Q: What does PBEsol give for ordered Cd₀.₃₇₅Zn₀.₆₂₅S₀.₅Se₀.₅ (#1)?
A: The lattice parameter along the a axis is 3.989 Å, the b-axis length is 6.955 Å and the length of lattice vector c is 13.74 Å.

Q: What does PBEsol give for Ge substituting for Al in InAlS3 (R32) (1 in 6) (remark: doubtful)?
A: The total spin magnetic moment of the cell is 0.206 Bohr magnetons and the largest on-site spin moment is 0.036 Bohr magnetons.

Q: What does PBEsol give for the (110) facet of RuFe₂Ni (#123) (8.4 Å slab)?
A: The work function is 4.74 eV.

Q: What does PBEsol give for the (101̄0) facet of NiAs-type AuSn (15.0 Å slab)?
A: The electronic DOS in a window of about ±0.2 eV centered on the Fermi energy is 0.427 states/eV per atom.

Task: estimate the PBEsol result for CoGe (Pm-3m).
Answer: lattice parameter along the a axis 2.882 Å, D_calc 9.124 g/cm^3, mean nearest-neighbour (NN) spacing 2.496 Å and average distance from Ge to its 8 nearest neighbors 2.496 Å
As measured, CoGe (Ni3Sn4 type, C2/m) has a density of 8.24 g/cm³ (pycnometric).

Task: estimate the r2SCAN result for a silicon-for-aluminum substitution in MoRu₂Al (#225) (substitution level 1/8).
Answer: substitution energy 0.71 eV

Q: What does PBE give for a bromine-for-tellurium substitution (next to 3 Ag and 1 As) in AgCuAs₂Te₂ (#31) (substitution level 1/8)?
A: The substitution energy is -0.04 eV.

Task: estimate the r2SCAN+D4 result for a two-dimensional (2D) nanosheet of Bi₃SbS₂TeSe₃ (#8) (thickness 1 layer).
Answer: theoretical minimum vertical band gap 1.367 eV

Q: What does PBEsol give for a tin-for-gallium substitution in copper gallium disulfide (CuGaS₂) (#166) (substitution level 1/7)?
A: The electronic DOS in a window of about ±0.4 eV centered on the Fermi energy is 0.351 states/eV per atom.

Task: estimate the SevenNet-0 (machine-learned potential) result for ZnCd₂Ga₂GeO₈ (#8).
Answer: atomic volume 12.2 Å³/atom

Task: estimate the PBEsol result for the (010) facet of Ta₃CN₂ (#44) (13.5 Å slab).
Answer: work function 4.69 eV

Task: estimate the PET-OMat-S (machine-learned potential) result for B1 lithium bromide.
Answer: formation enthalpy -1.66 eV atom⁻¹
Experimentally, it has a formation enthalpy of -83.9 kcal/mol (NaCl type, 298 K).